Simulation summary

Calculations on gaseous HfCp(OH) (name: (cyclopentadienyl)(hydroxo)hafnium) with G0W0@ωB97X-D3(BJ)//ωB97X-D3(BJ) (remark: not checked against measurements; spin-contaminated) yield an electron binding energy of occupied level 1, numbered downward from the highest with degenerate levels taken together of 6.1 eV, an electron binding energy of occupied level 2, numbered downward from the highest with degenerate levels taken together of 9.2 eV, an electron binding energy of occupied level 3, numbered downward from the highest with degenerate levels taken together of 11.7 eV, an electron binding energy of occupied level 4, numbered downward from the highest with degenerate levels taken together of 13.3 eV, an electron binding energy of occupied level 5, numbered downward from the highest with degenerate levels taken together of 13.4 eV and an electron binding energy of occupied level 6, numbered downward from the highest with degenerate levels taken together of 13.9 eV.
Calculations on gaseous SbH(NEtMe)2 (name: bis(ethylmethylamido)hydridoantimony) with G0W0@ωB97X-D3(BJ)//ωB97X-D3(BJ) yield an electron binding energy of occupied level 1, numbered downward from the highest with degenerate levels taken together of 7.8 eV.
With G0W0@ωB97X-D3(BJ)//ωB97X-D3(BJ), we obtain for gaseous TeH(hmds) (name: (bis(trimethylsilyl)amido)hydridotellurium) an electron binding energy of occupied level 1, numbered downward from the highest with degenerate levels taken together of 8.0 eV.
Calculations on gaseous Pt(CO)3(PH3) (name: tricarbonyl(phosphine)platinum) with G0W0@ωB97X-D3(BJ)//ωB97X-D3(BJ) (remark: not checked against measurements) yield an electron binding energy of occupied level 1, numbered downward from the highest with degenerate levels taken together of 8.3 eV, an electron binding energy of occupied level 2, numbered downward from the highest with degenerate levels taken together of 8.7 eV, an electron binding energy of occupied level 3, numbered downward from the highest with degenerate levels taken together of 10.7 eV, an electron binding energy of occupied level 4, numbered downward from the highest with degenerate levels taken together of 13.2 eV, an electron binding energy of occupied level 5, numbered downward from the highest with degenerate levels taken together of 14.5 eV and an electron binding energy of occupied level 6, numbered downward from the highest with degenerate levels taken together of 15.8 eV.
Calculations on gaseous InCl(OH2) (name: aquachloroindium) with G0W0@ωB97X-D3(BJ)//ωB97X-D3(BJ) yield an electron binding energy of occupied level 1, numbered downward from the highest with degenerate levels taken together of 9.2 eV.
Calculations on gaseous Ru(CO)3(thf) (name: tricarbonyl(tetrahydrofuran)ruthenium) with G0W0@ωB97X-D3(BJ)//ωB97X-D3(BJ) (remark: not checked against measurements) yield an electron binding energy of occupied level 1, numbered downward from the highest with degenerate levels taken together of 7.3 eV, an electron binding energy of occupied level 2, numbered downward from the highest with degenerate levels taken together of 7.5 eV, an electron binding energy of occupied level 3, numbered downward from the highest with degenerate levels taken together of 8.1 eV, an electron binding energy of occupied level 4, numbered downward from the highest with degenerate levels taken together of 9.1 eV, an electron binding energy of occupied level 5, numbered downward from the highest with degenerate levels taken together of 11.4 eV and an electron binding energy of occupied level 6, numbered downward from the highest with degenerate levels taken together of 13.1 eV.
Calculations on gaseous AlMe(NCO) (name: (isocyanato)(methyl)aluminium) with G0W0@ωB97X-D3(BJ)//ωB97X-D3(BJ) (remark: not checked against measurements) yield an electron binding energy of occupied level 1, numbered downward from the highest with degenerate levels taken together of 8.1 eV, an electron binding energy of occupied level 2, numbered downward from the highest with degenerate levels taken together of 11.3 eV, an electron binding energy of occupied level 3, numbered downward from the highest with degenerate levels taken together of 11.5 eV, an electron binding energy of occupied level 4, numbered downward from the highest with degenerate levels taken together of 12.2 eV, an electron binding energy of occupied level 5, numbered downward from the highest with degenerate levels taken together of 14.4 eV and an electron binding energy of occupied level 6, numbered downward from the highest with degenerate levels taken together of 15.7 eV.
With G0W0@ωB97X-D3(BJ)//ωB97X-D3(BJ), we obtain for gaseous HfCl3(NSi2H6) (name: trichloro(disilylamido)hafnium) (remark: not checked against measurements) an electron binding energy of occupied level 1, numbered downward from the highest with degenerate levels taken together of 10.7 eV, an electron binding energy of occupied level 2, numbered downward from the highest with degenerate levels taken together of 11.7 eV, an electron binding energy of occupied level 3, numbered downward from the highest with degenerate levels taken together of 12.1 eV, an electron binding energy of occupied level 4, numbered downward from the highest with degenerate levels taken together of 12.4 eV, an electron binding energy of occupied level 5, numbered downward from the highest with degenerate levels taken together of 12.7 eV and an electron binding energy of occupied level 6, numbered downward from the highest with degenerate levels taken together of 13.0 eV.
With G0W0@ωB97X-D3(BJ)//ωB97X-D3(BJ), we obtain for gaseous Ni(CO)2(N2) (name: dicarbonyl(dinitrogen)nickel) (remark: not checked against measurements) an electron binding energy of occupied level 1, numbered downward from the highest with degenerate levels taken together of 7.9 eV, an electron binding energy of occupied level 2, numbered downward from the highest with degenerate levels taken together of 8.0 eV, an electron binding energy of occupied level 3, numbered downward from the highest with degenerate levels taken together of 8.2 eV, an electron binding energy of occupied level 4, numbered downward from the highest with degenerate levels taken together of 8.3 eV, an electron binding energy of occupied level 5, numbered downward from the highest with degenerate levels taken together of 8.5 eV and an electron binding energy of occupied level 6, numbered downward from the highest with degenerate levels taken together of 14.8 eV.
With G0W0@ωB97X-D3(BJ)//ωB97X-D3(BJ), we obtain for gaseous NbOBr3 (name: tribromooxoniobium) (remark: not checked against measurements) an electron binding energy of occupied level 1, numbered downward from the highest with degenerate levels taken together of 11.1 eV, an electron binding energy of occupied level 2, numbered downward from the highest with degenerate levels taken together of 11.2 eV, an electron binding energy of occupied level 3, numbered downward from the highest with degenerate levels taken together of 11.6 eV, an electron binding energy of occupied level 4, numbered downward from the highest with degenerate levels taken together of 12.0 eV, an electron binding energy of occupied level 5, numbered downward from the highest with degenerate levels taken together of 12.8 eV and an electron binding energy of occupied level 6, numbered downward from the highest with degenerate levels taken together of 13.0 eV.
With G0W0@ωB97X-D3(BJ)//ωB97X-D3(BJ), we obtain for gaseous Ru(C6H6) (name: (benzene)ruthenium) (remark: not checked against measurements) an electron binding energy of occupied level 1, numbered downward from the highest with degenerate levels taken together of 6.3 eV, an electron binding energy of occupied level 2, numbered downward from the highest with degenerate levels taken together of 6.7 eV, an electron binding energy of occupied level 3, numbered downward from the highest with degenerate levels taken together of 6.7 eV, an electron binding energy of occupied level 4, numbered downward from the highest with degenerate levels taken together of 7.5 eV, an electron binding energy of occupied level 5, numbered downward from the highest with degenerate levels taken together of 7.6 eV and an electron binding energy of occupied level 6, numbered downward from the highest with degenerate levels taken together of 10.2 eV.
With G0W0@ωB97X-D3(BJ)//ωB97X-D3(BJ), we obtain for gaseous Mo(NCMe) (name: (acetonitrile)molybdenum) (remark: not checked against measurements) an electron binding energy of occupied level 1, numbered downward from the highest with degenerate levels taken together of 7.2 eV, an electron binding energy of occupied level 2, numbered downward from the highest with degenerate levels taken together of 7.2 eV, an electron binding energy of occupied level 3, numbered downward from the highest with degenerate levels taken together of 7.4 eV, an electron binding energy of occupied level 4, numbered downward from the highest with degenerate levels taken together of 8.0 eV, an electron binding energy of occupied level 5, numbered downward from the highest with degenerate levels taken together of 8.3 eV and an electron binding energy of occupied level 6, numbered downward from the highest with degenerate levels taken together of 11.2 eV.
With G0W0@ωB97X-D3(BJ)//ωB97X-D3(BJ), we obtain for gaseous P(tBu)Cl2 (name: (tert-butyl)dichlorophosphine) an electron binding energy of occupied level 1, numbered downward from the highest with degenerate levels taken together of 9.5 eV, an electron binding energy of occupied level 2, numbered downward from the highest with degenerate levels taken together of 11.4 eV, an electron binding energy of occupied level 3, numbered downward from the highest with degenerate levels taken together of 11.8 eV, an electron binding energy of occupied level 4, numbered downward from the highest with degenerate levels taken together of 12.4 eV, an electron binding energy of occupied level 5, numbered downward from the highest with degenerate levels taken together of 12.7 eV and an electron binding energy of occupied level 6, numbered downward from the highest with degenerate levels taken together of 13.1 eV.
Calculations on gaseous CoI2 (name: cobalt diiodide) with G0W0@ωB97X-D3(BJ)//ωB97X-D3(BJ) (remark: not checked against measurements) yield an electron binding energy of occupied level 1, numbered downward from the highest with degenerate levels taken together of 10.0 eV, an electron binding energy of occupied level 2, numbered downward from the highest with degenerate levels taken together of 10.1 eV, an electron binding energy of occupied level 3, numbered downward from the highest with degenerate levels taken together of 10.3 eV, an electron binding energy of occupied level 4, numbered downward from the highest with degenerate levels taken together of 10.4 eV, an electron binding energy of occupied level 5, numbered downward from the highest with degenerate levels taken together of 10.8 eV and an electron binding energy of occupied level 6, numbered downward from the highest with degenerate levels taken together of 10.9 eV.
With G0W0@ωB97X-D3(BJ)//ωB97X-D3(BJ), we obtain for gaseous MnBr(CO)4 (name: bromotetracarbonylmanganese) (remark: not checked against measurements) an electron binding energy of occupied level 1, numbered downward from the highest with degenerate levels taken together of 8.9 eV, an electron binding energy of occupied level 2, numbered downward from the highest with degenerate levels taken together of 9.1 eV, an electron binding energy of occupied level 3, numbered downward from the highest with degenerate levels taken together of 9.2 eV, an electron binding energy of occupied level 4, numbered downward from the highest with degenerate levels taken together of 10.2 eV, an electron binding energy of occupied level 5, numbered downward from the highest with degenerate levels taken together of 10.3 eV and an electron binding energy of occupied level 6, numbered downward from the highest with degenerate levels taken together of 11.1 eV.
Calculations on gaseous GeO(OH)2 (name: dihydroxooxogermanium) with G0W0@ωB97X-D3(BJ)//ωB97X-D3(BJ) yield an electron binding energy of occupied level 1, numbered downward from the highest with degenerate levels taken together of 11.0 eV, an electron binding energy of occupied level 2, numbered downward from the highest with degenerate levels taken together of 12.7 eV, an electron binding energy of occupied level 3, numbered downward from the highest with degenerate levels taken together of 13.2 eV, an electron binding energy of occupied level 4, numbered downward from the highest with degenerate levels taken together of 14.3 eV, an electron binding energy of occupied level 5, numbered downward from the highest with degenerate levels taken together of 14.7 eV and an electron binding energy of occupied level 6, numbered downward from the highest with degenerate levels taken together of 15.9 eV.
With G0W0@ωB97X-D3(BJ)//ωB97X-D3(BJ), we obtain for gaseous MoO2ClI (name: chloroiododioxomolybdenum) (remark: not checked against measurements) an electron binding energy of occupied level 1, numbered downward from the highest with degenerate levels taken together of 10.6 eV, an electron binding energy of occupied level 2, numbered downward from the highest with degenerate levels taken together of 12.1 eV, an electron binding energy of occupied level 3, numbered downward from the highest with degenerate levels taken together of 12.2 eV, an electron binding energy of occupied level 4, numbered downward from the highest with degenerate levels taken together of 12.5 eV, an electron binding energy of occupied level 5, numbered downward from the highest with degenerate levels taken together of 12.5 eV and an electron binding energy of occupied level 6, numbered downward from the highest with degenerate levels taken together of 13.4 eV.
With G0W0@ωB97X-D3(BJ)//ωB97X-D3(BJ), we obtain for gaseous InMe2(NMe3) (name: dimethyl(trimethylamine)indium) (remark: not checked against measurements) an electron binding energy of occupied level 1, numbered downward from the highest with degenerate levels taken together of 6.0 eV, an electron binding energy of occupied level 2, numbered downward from the highest with degenerate levels taken together of 8.4 eV, an electron binding energy of occupied level 3, numbered downward from the highest with degenerate levels taken together of 8.8 eV, an electron binding energy of occupied level 4, numbered downward from the highest with degenerate levels taken together of 9.6 eV, an electron binding energy of occupied level 5, numbered downward from the highest with degenerate levels taken together of 9.8 eV and an electron binding energy of occupied level 6, numbered downward from the highest with degenerate levels taken together of 11.8 eV.
Calculations on gaseous Nb(NH2)5 (name: pentaamidoniobium) with G0W0@ωB97X-D3(BJ)//ωB97X-D3(BJ) (remark: not checked against measurements) yield an electron binding energy of occupied level 1, numbered downward from the highest with degenerate levels taken together of 8.5 eV, an electron binding energy of occupied level 2, numbered downward from the highest with degenerate levels taken together of 9.2 eV, an electron binding energy of occupied level 3, numbered downward from the highest with degenerate levels taken together of 10.0 eV, an electron binding energy of occupied level 4, numbered downward from the highest with degenerate levels taken together of 11.2 eV, an electron binding energy of occupied level 5, numbered downward from the highest with degenerate levels taken together of 12.1 eV and an electron binding energy of occupied level 6, numbered downward from the highest with degenerate levels taken together of 13.0 eV.
With G0W0@ωB97X-D3(BJ)//ωB97X-D3(BJ), we obtain for gaseous Si(iPr)F3 (name: trifluoro(isopropyl)silane) an electron binding energy of occupied level 1, numbered downward from the highest with degenerate levels taken together of 11.7 eV, an electron binding energy of occupied level 2, numbered downward from the highest with degenerate levels taken together of 13.0 eV, an electron binding energy of occupied level 3, numbered downward from the highest with degenerate levels taken together of 14.3 eV, an electron binding energy of occupied level 4, numbered downward from the highest with degenerate levels taken together of 14.7 eV, an electron binding energy of occupied level 5, numbered downward from the highest with degenerate levels taken together of 15.6 eV and an electron binding energy of occupied level 6, numbered downward from the highest with degenerate levels taken together of 15.6 eV.
Calculations on gaseous POBr (name: bromooxophosphorus) with G0W0@ωB97X-D3(BJ)//ωB97X-D3(BJ) yield an electron binding energy of occupied level 1, numbered downward from the highest with degenerate levels taken together of 10.9 eV, an electron binding energy of occupied level 2, numbered downward from the highest with degenerate levels taken together of 11.4 eV, an electron binding energy of occupied level 3, numbered downward from the highest with degenerate levels taken together of 14.2 eV, an electron binding energy of occupied level 4, numbered downward from the highest with degenerate levels taken together of 14.9 eV and an electron binding energy of occupied level 5, numbered downward from the highest with degenerate levels taken together of 18.6 eV.
Calculations on gaseous ZnMe2(NCMe) (name: (acetonitrile)dimethylzinc) with G0W0@ωB97X-D3(BJ)//ωB97X-D3(BJ) yield an electron binding energy of occupied level 1, numbered downward from the highest with degenerate levels taken together of 8.7 eV.
With G0W0@ωB97X-D3(BJ)//ωB97X-D3(BJ), we obtain for gaseous InMe2(NEt2) (name: (diethylamido)dimethylindium) an electron binding energy of occupied level 1, numbered downward from the highest with degenerate levels taken together of 7.6 eV.
With G0W0@ωB97X-D3(BJ)//ωB97X-D3(BJ), we obtain for gaseous SnCl3(NHtBu) (name: (tert-butylamido)trichlorotin) an electron binding energy of occupied level 1, numbered downward from the highest with degenerate levels taken together of 9.7 eV.